- CaPtAs2O8 in C2/m, no. 12, +2% biaxial strain parallel to (001), zero out-of-plane strain: PBE0 theoretical minimum direct energy gap 4.142 eV, strain-induced change in total energy 6.511 meV atom⁻¹, mean in-plane stress (negative in compression) 3.871 GPa
- InGaS2Se in Cmc2_1, no. 36: evGW@r²SCAN theoretical minimum direct energy gap 2.979 eV
- monoclinic indium monoselenide in C2/m, no. 12: MN15-L theoretical minimum direct energy gap 1.665 eV [experimental value: InSe (rhombohedral, R3m): smallest direct gap = 1.35 eV]
- FrNa3I4 in Cmmm, no. 65: PBEsol theoretical minimum direct energy gap 3.074 eV